DFT results

formula, space group, system, functional, remark, result
CuRuZrSc, F4̄3m, -, mBEEF, -, DOS within ~0.2 eV of EF 0.570 states/eV per atom
InCuNi₂, I4̄m2, -, PET-OMat-S (machine-learned potential), -, heat of formation -0.02 eV/atom
AlGa₂Sb₃, P3m1, -, PBEsol, -, lowest zone-center optical phonon frequency (negative if imaginary) 28.13 cm^-1
ordered Ge₀.₆₂₅Si₀.₃₇₅, P4̄m2, -, PBEsol, -, heat of formation 0.01 eV/atom
ordered Mg₀.₄Cd₀.₆S, Imm2, -, r²SCAN+D3(BJ)-ATM, -, cell volume per atom 24.0 Å^3/atom
V4NbSi4, I4/m, -, PET-OMat-S (machine-learned potential), -, lowest zone-center optical phonon frequency (negative if imaginary) -132.5 cm^-1
CsRbHOCl, P1, +1.5% biaxial strain in the (001) plane, HSE06, -, lowest zone-center optical phonon frequency (negative if imaginary) 33.71 cm^-1
Sr2Bi2O7, Imma, -1% biaxial strain in the (010) plane, r²SCAN, without LO-TO splitting, top zone-centre optical mode 695 cm^-1
ordered AcLuTe₂.₅S₀.₅, Cm, (010)-plane biaxial strain: -1.6%, PET-MAD-S 1.6 (machine-learned potential), -, lowest zone-center optical phonon frequency (negative if imaginary) 39.57 cm^-1
CuLaBaO₄, I4mm, (001)-plane biaxial strain: +2%, PBEsol, without LO-TO splitting, top zone-centre optical mode 512 cm^-1
In₂Ni₄Au₂BC, I4/mmm, -, HSE06, without LO-TO splitting, top zone-centre optical mode 715 cm^-1
ZrSnICl₅, P1, -, PBEsol, -, avg. NN distance (I) 2.942 Å